Calculated properties

zinc-blende InSb (F-43m, no. 216), (110) surface, slab thickness = 13.8 Å
functional: WC
ionization potential: 4.42 eV
lab value: ionisation energy 4.77 eV (single crystal, (110) face, 300 K, p-type, 5e14 cm-3, photoelectric emission)